Calculated properties

Q: What does DD-PBE0 on HSE06 geometries give for Tc on Hf's site in monoclinic HfO2 (charge -2, spin 1/2, about C1 symmetry, nucleus: Hf with 7 O at 2.03 to 2.27 Å, 3.13 Å from the atom with the most spin) (remark: hardly checked against measurements for such a metal; the isotropic part lacks core polarization)?
A: The isotropic ¹⁷⁷Hf hyperfine coupling a is 11.0 MHz and the axial ¹⁷⁷Hf hyperfine coupling b (A∥ = a + 2b) is -0.18 MHz.